At the GGA-PBEsol level, the (11-20) surface of Si5C [P3m1] (5.4 Å film) (remark: doubtful: it includes the strain energy of another functional's geometry) shows a surface energy σ of 1.03 J m⁻².
At the AM05 level, a S atom occupying a N lattice site (S_N) (site 4 of 6) in Sc₃Ga₂AlN₆ [Cm] (on 1 of 18 sublattice sites) (remark: doubtful: the moment doesn't fit the electron count, so bands are partly filled on this k-mesh) shows a M_tot per cell of 0.630 μ_B and a largest local magnetic moment (spin contribution) of 0.103 μ_B.
At the SevenNet-0 (machine-learned potential) level, CuIrO₃ [R3̄c] shows a formation energy of -0.60 eV per atom.
At the GGA-PBE level, the (1 1 0) cubic GaAs surface (slab thickness = 12.2 Å) shows a theoretical bandgap of 0.86 eV. As measured, bulk GaAs (zincblende, F-43m) has a band gap of 1.43 eV.
At the PBEsol+D3(BJ) level, the neutral O vacancy (V_O) in alpha-cristobalite SiO₂ [P4₁2₁2] (periodic cell with 24 atoms) shows a theoretical max. energy gap near EF of 5.856 eV and a theoretical gap between the highest occupied and lowest unoccupied levels of 5.856 eV. In the lab, undoped SiO2 (phase not stated) shows a band gap of 9.0 eV (300 K).
According to AM05, the (112̄0) In₂GaSb₃ surface [P3m1] (slab thickness = 9.0 Å) has an ionization potential (IP) of 4.44 eV.
According to PBE+D3(BJ), a 2D sheet of ordered In₀.₂₅Ga₀.₇₅Se [P2₁/m] (layer count 2) has an E_vac − E_CBM of 4.27 eV.
According to revPBE, neutral antisite Hf on the Si sublattice (Hf_Si) in HfSiC₂ [R3m] (+2.25% biaxial epitaxial strain on (0001) (ordered-phase indexing), 28-atom simulation cell, elemental phases as reference) (remark: doubtful: it includes the strain energy of another functional's geometry) has an energy of formation of -1.01 eV.
At the GGA-PBE level, the (100) surface of HfO2 [Pca21] (13.2 Å film) shows an avg. NN distance rNN of 2.022 angstrom, a film thickness t from the outermost nuclear positions of 13.16 angstrom and a minimum interatomic distance of 1.970 angstrom.
According to r²SCAN, the (112̄0) alpha-NaAlO₂ surface (slab thickness = 8.6 Å) has a surface energy σ of 1.61 J m⁻².
According to LDA, a 2D sheet of YNbSe₄ [P2/m] (layer count 2) (remark: doubtful) has a D(E) averaged from about 0.2 eV below to about 0.2 eV above EF of 0.176 states/eV per atom.
According to GGA-PBEsol, a Sn atom occupying a vanadium lattice site (Sn_V) in Na₃VO₄ [I4̄2m] (1-in-4 doping, with +2.4% equibiaxial strain parallel to (001)) has a M_tot per cell of 1 μ_B and a largest local magnetic moment (spin contribution) of 0.157 μ_B.